Computed values

Task: estimate the DFT-PBE result for In2BN3 (space group Cmc21).
Answer: CBM effective mass 0.15 m_0